Calculated properties

According to hybrid DFT (HSE06), an interfacial Si dangling bond (O₂Si back-bonds) at the Si(111)/SiO2 interface (1.4 Å into the amorphous SiO2 from interface 1, total charge 0, reaction: Si-H + H2O → Si-OH + H2) (remark: one path at one site in one model; not checked against measurements) has an initial state (IS) energy with the noninteracting neutral passivated defect and H2O gas molecule as the reference of 0.05 eV, a transition-state energy relative to the isolated neutral passivated site and gas-phase H2O of 1.68 eV and a FS energy vs. lone neutral passivated center and H2O(g) of -0.41 eV.